a-SiO2 slab with 4.1 surface OH per nm², tricarbonyl(trimethylenemethane)ruthenium adsorbed on a full inhibitor layer of (3-aminopropyl)triethoxysilane (bound by APTES + H* → SiC7H18NO2* + C2H6O; 1.4 per nm²), less one molecule per cell,, surface cell area 1.45 nm², p = 10 Pa by transition-state theory on rev-vdW-DF2//r2SCAN+rVV10 (remark: not checked against measurements; one patch of a glass that a learned potential made; the slab has a lower form; with estimated vibrations) → log10 of the equilibrium fractional coverage by the intact molecule, ignoring reactions (250 °C) -7.7